Calculated properties

protolytic elimination of C2H6 from Al(C2H5)(NH2)2 + NH3 to form Al(NH2)3 in the gas phase by transition-state theory with Eckart tunneling on PBE0-D3(BJ)//ωB97X-D3(BJ) (remark: the same calculation in ωB97M-V missed its lab check on rates) → log₁₀ of the rate coefficient in cm³ molecule⁻¹ s⁻¹ at 100 °C in the high-pressure limit -17.5, log₁₀ of the rate coefficient in cm³ molecule⁻¹ s⁻¹ at 200 °C in the high-pressure limit -16.7, log₁₀ of the rate coefficient in cm³ molecule⁻¹ s⁻¹ at 300 °C in the high-pressure limit -16.0, log₁₀ of the rate coefficient in cm³ molecule⁻¹ s⁻¹ at 400 °C in the high-pressure limit -15.5
the gas-phase abstraction Co(acac)2 + Cl → Co(CH3C(O)CHC(CH2)O)(acac) + HCl, acac: acetylacetonate by transition-state theory with Eckart tunneling on r2SCAN-D4//ωB97X-D3(BJ) (remark: not checked against measurements) → log₁₀ of the rate coefficient in cm³ molecule⁻¹ s⁻¹ at 100 °C in the high-pressure limit -9.4, log₁₀ of the rate coefficient in cm³ molecule⁻¹ s⁻¹ at 200 °C in the high-pressure limit -9.4, log₁₀ of the rate coefficient in cm³ molecule⁻¹ s⁻¹ at 300 °C in the high-pressure limit -9.3, log₁₀ of the rate coefficient in cm³ molecule⁻¹ s⁻¹ at 400 °C in the high-pressure limit -9.3
gas-phase protolysis Ta((CH3)3CN)(N(CH3)2)3 + (CH3)3CNH2 → Ta((CH3)3CNH)((CH3)3CN)(N(CH3)2)2 + HN(CH3)2 by transition-state theory with Eckart tunneling on r2SCAN-D4//ωB97X-D3(BJ) (remark: the same calculation in ωB97M-V missed its lab check on rates) → log₁₀ of the rate coefficient in cm³ molecule⁻¹ s⁻¹ at 100 °C in the high-pressure limit -17.4, log₁₀ of the rate coefficient in cm³ molecule⁻¹ s⁻¹ at 200 °C in the high-pressure limit -17.2, log₁₀ of the rate coefficient in cm³ molecule⁻¹ s⁻¹ at 300 °C in the high-pressure limit -17.0, log₁₀ of the rate coefficient in cm³ molecule⁻¹ s⁻¹ at 400 °C in the high-pressure limit -16.8
the gas-phase ligand exchange NbH2F3 + AlH3 → NbH3F2 + AlH2F by transition-state theory with Eckart tunneling on r2SCAN-D4//ωB97X-D3(BJ) (remark: not checked against measurements; in ωB97M-V at 300 °C it's limited by collisions, so only an upper bound; overstated, as the saddle lies below the reactants) → log₁₀ of the rate coefficient in cm³ molecule⁻¹ s⁻¹ at 100 °C in the high-pressure limit -9.4, log₁₀ of the rate coefficient in cm³ molecule⁻¹ s⁻¹ at 200 °C in the high-pressure limit -9.3, log₁₀ of the rate coefficient in cm³ molecule⁻¹ s⁻¹ at 300 °C in the high-pressure limit -9.3, log₁₀ of the rate coefficient in cm³ molecule⁻¹ s⁻¹ at 400 °C in the high-pressure limit -9.2
gas-phase ligand exchange Sc(Me-amd)3 + BH3 → ScH(Me-amd)2 + BH2N(C(CH3)(NCH3))(CH3), Me-amd: N,N'-dimethylacetamidinate by transition-state theory with Eckart tunneling on PW6B95-D3(BJ)//ωB97X-D3(BJ) (remark: not checked against measurements; a lower saddle may exist; overstated, as the saddle lies below the reactants; the pair may be trapped as a complex) → log₁₀ of the rate coefficient in cm³ molecule⁻¹ s⁻¹ at 100 °C in the high-pressure limit -14.8, log₁₀ of the rate coefficient in cm³ molecule⁻¹ s⁻¹ at 200 °C in the high-pressure limit -14.6, log₁₀ of the rate coefficient in cm³ molecule⁻¹ s⁻¹ at 300 °C in the high-pressure limit -14.4, log₁₀ of the rate coefficient in cm³ molecule⁻¹ s⁻¹ at 400 °C in the high-pressure limit -14.3
Sn(CH2)(CH3)3 + OH abstraction channel of the gas-phase O + Sn(CH3)4 reaction by transition-state theory with Eckart tunneling on CCSD(T)//ωB97X-D3(BJ) (remark: this method's rates of abstraction were about tenfold off measurements; its basis overbinds saddles with such heavy atoms, so the barrier is probably too low) → log₁₀ of the rate coefficient in cm³ molecule⁻¹ s⁻¹ at 100 °C in the high-pressure limit -15.0, log₁₀ of the rate coefficient in cm³ molecule⁻¹ s⁻¹ at 200 °C in the high-pressure limit -14.3, log₁₀ of the rate coefficient in cm³ molecule⁻¹ s⁻¹ at 300 °C in the high-pressure limit -13.7, log₁₀ of the rate coefficient in cm³ molecule⁻¹ s⁻¹ at 400 °C in the high-pressure limit -13.3
the gas-phase oxidative addition Rh(acac)(cod) + CH3OH → RhH(CH3O)(acac)(cod), acac: acetylacetonate, cod: 1,5-cyclooctadiene by transition-state theory with Eckart tunneling on PW6B95-D3(BJ)//ωB97X-D3(BJ) (remark: the same calculation in ωB97M-V missed its lab check on rates; may be far slower at low pressure) → log₁₀ of the rate coefficient in cm³ molecule⁻¹ s⁻¹ at 100 °C in the high-pressure limit -38.2, log₁₀ of the rate coefficient in cm³ molecule⁻¹ s⁻¹ at 200 °C in the high-pressure limit -33.3, log₁₀ of the rate coefficient in cm³ molecule⁻¹ s⁻¹ at 300 °C in the high-pressure limit -30.1, log₁₀ of the rate coefficient in cm³ molecule⁻¹ s⁻¹ at 400 °C in the high-pressure limit -27.8